Simulation summary

free-standing (011) slab of polar orthorhombic (Pca21) Hf0.5Zr0.5O2 with 8 cation layers, polar along c, Hf and Zr ordered in alternate layers, after adsorption of 1 HCl on each face of the 37 Å² cell; r2SCAN+rVV10 (remark: not checked against measurements; it may have no barrier to the lower form; only metastable); mean cation Bader charge Q_B in cation layer 7 from the positively polarised surface: 2.66 e; mean cation Bader charge Q_B in cation layer 8 from the positively polarised surface: 2.63 e